First-principles data

formula & symmetry & method & remark & energy of mixing from AgSe2TaO7 and AgS2TaO7 in the Cmcm structure [meV/atom] \\
\hline
Ag$_{2}$SeS$_{3}$Ta$_{2}$O$_{14}$ & Pm, monoclinic & rev-vdW-DF2 & - & 1.258 \\
AgSeSTaO$_{7}$ & Ama2, orthorhombic & r2SCAN-L & doubtful: it includes the strain energy of another functional's geometry & 2.686 \\